Crystal  Space group  System  Method  Remark  Result
BiPd  P63/mmc  -  PBE  -  average DOS within approximately ±0.2 eV of the Fermi level 0.472 states/eV per atom; Fermi-surface average of v_F 8.653 10⁵ m/s
Hf2TaC3  I4/mmm  (001) surface plane, d_slab = 6.9 Å  PBE  -  average DOS within approximately ±0.2 eV of the Fermi level 0.248 states/eV per atom
MoP  -  (10-10) surface slab, ~14 Å thick  PBE  -  average DOS within approximately ±0.2 eV of the Fermi level 0.529 states/eV per atom
CoNiSi4  R-3m  (11-20) surface plane, d_slab = 5.7 Å  LDA  -  average DOS within approximately ±0.2 eV of the Fermi level 0.589 states/eV per atom
hexagonal close-packed Sr  -  (10-10) surface plane, d_slab = 3.6 Å  r²SCAN  -  average DOS within approximately ±0.2 eV of the Fermi level 1.540 states/eV per atom
LuYOsAg  F-43m  (110) surface plane, d_slab = 9.7 Å  PBEsol  -  average DOS within approximately ±0.2 eV of the Fermi level 0.649 states/eV per atom
Ag  -  (10-10) surface slab, approx. thickness 7 Å, In instead of the outermost Ag  WC  doubtful  average DOS within approximately ±0.2 eV of the Fermi level 0.296 states/eV per atom
MoReSe4  C2/m  two-dimensional structure, number of layers: 2  PBE+D3(BJ)  -  average DOS within approximately ±0.2 eV of the Fermi level 0.445 states/eV per atom
RuPdGe2  P21  (100) surface plane, d_slab = 14.7 Å  PBEsol  -  average DOS within approximately ±0.2 eV of the Fermi level 0.311 states/eV per atom
NaTl  Fd-3m  (001) surface, 3.7 Å film  PBE  doubtful  average DOS within approximately ±0.2 eV of the Fermi level 0.528 states/eV per atom
ordered Cs0.5Rb0.5  Pm-3m  -  LDA  -  average DOS within approximately ±0.2 eV of the Fermi level 0.803 states/eV per atom; Fermi-surface average of v_F 5.551 10⁵ m/s
Ti3MoN2  Imm2  (100) surface plane, d_slab = 8.3 Å  PBE  -  average DOS within approximately ±0.2 eV of the Fermi level 0.766 states/eV per atom
TiMo  Cmme  (010) surface, 4.5 Å film  LDA  -  average DOS within approximately ±0.2 eV of the Fermi level 1.723 states/eV per atom
B2 HfCo  Pm-3m  (110) surface, 11.0 Å film  PBEsol  not the ground state; doubtful  average DOS within approximately ±0.2 eV of the Fermi level 0.793 states/eV per atom; near-E_F spin polarization 4.31 %; largest single-site spin moment (m_max) 0.279 Bohr magnetons
Sc2BC2  -  (110) surface slab, approx. thickness 9 Å, Be instead of the outermost Sc  vdW-DF-C09  -  average DOS within approximately ±0.2 eV of the Fermi level 0.434 states/eV per atom
FeCoB2  Pmn21  (100) surface plane, d_slab = 6.0 Å  PBEsol  -  average DOS within approximately ±0.2 eV of the Fermi level 0.641 states/eV per atom; near-E_F spin polarization -60.99 %; largest single-site spin moment (m_max) 1.699 Bohr magnetons
BaSi2  P6/mmm  -  SCAN  -  average DOS within approximately ±0.2 eV of the Fermi level 0.554 states/eV per atom
RuPt  P-6m2  (11-20) surface plane, d_slab = 5.5 Å  vdW-DF-cx  -  average DOS within approximately ±0.2 eV of the Fermi level 1.762 states/eV per atom
NiSi  -  (100) film, about 10 Å thick, with Al for the outermost Si  PBE  -  average DOS within approximately ±0.2 eV of the Fermi level 0.437 states/eV per atom
TiTaSi4  F222  (110) surface plane, d_slab = 6.2 Å  PBEsol  -  average DOS within approximately ±0.2 eV of the Fermi level 0.659 states/eV per atom
ordered Ga0.4Al0.6  C2/m  (010) surface plane, d_slab = 7.4 Å  PBE  doubtful  average DOS within approximately ±0.2 eV of the Fermi level 0.370 states/eV per atom
GaSb  I-4m2  (100) surface plane, d_slab = 5.4 Å  LDA  doubtful  average DOS within approximately ±0.2 eV of the Fermi level 0.354 states/eV per atom
MoGaAs  I4mm  -  r²SCAN  -  average DOS within approximately ±0.2 eV of the Fermi level 0.167 states/eV per atom; Fermi-surface average of v_F 3.721 10⁵ m/s
SnSTe  P3m1  sheet, 3 layers  r2SCAN+rVV10  -  average DOS within approximately ±0.2 eV of the Fermi level 0.246 states/eV per atom
PtNiCuAl2  P3m1  (11-20) surface plane, d_slab = 6.1 Å  PBEsol  -  average DOS within approximately ±0.2 eV of the Fermi level 0.454 states/eV per atom
hcp Rh  P63/mmc  (11-20) surface plane, d_slab = 5.5 Å  LDA  -  average DOS within approximately ±0.2 eV of the Fermi level 2.130 states/eV per atom
rock-salt ZrC  Fm-3m  -  r²SCAN  -  average DOS within approximately ±0.2 eV of the Fermi level 0.133 states/eV per atom
ScBSe3  I-4m2  (100) surface, 7.2 Å film  LDA  -  average DOS within approximately ±0.2 eV of the Fermi level 0.150 states/eV per atom
KFe2S3  Cmcm  (110) surface plane, d_slab = 6.7 Å  PBEsol  doubtful  average DOS within approximately ±0.2 eV of the Fermi level 0.489 states/eV per atom
Zr  -  (10-11) surface slab, approx. thickness 10 Å, Y instead of the outermost Zr  RPBE+SOC  -  average DOS within approximately ±0.2 eV of the Fermi level 1.327 states/eV per atom
B2 NiAl  -  (110) surface plane, d_slab = 10.2 Å  PW91  -  average DOS within approximately ±0.2 eV of the Fermi level 0.502 states/eV per atom
Hf4AgIn  C2/m  -  rSCAN  -  average DOS within approximately ±0.2 eV of the Fermi level 0.460 states/eV per atom